First-principles data

Q: What does r2SCAN+rVV10 on rev-vdW-DF2 geometries give for an ordered monolayer of the thiol C6HF5S (R-SH → RS* + ½ H2, R = pentafluorophenyl) on clean Al(111) (3.63 molecules/nm², 2 per cell) (remark: not checked against measurements)?
A: The work function of the unfunctionalized surface is 4.19 eV.

Q: What does BEEF-vdW on rev-vdW-DF2 geometries give for an ordered monolayer of the phosphonic acid C12H27O3P (R-PO(OH)2 → RPO3H* + H*, R = dodecyl, H* on a surface anion) on bare RuO2(110) (3.4 molecules per nm², 2 per cell) (remark: not checked against measurements; r2SCAN+rVV10's magnetism here may be an artefact)?
A: The work function of the unfunctionalized surface is 5.79 eV.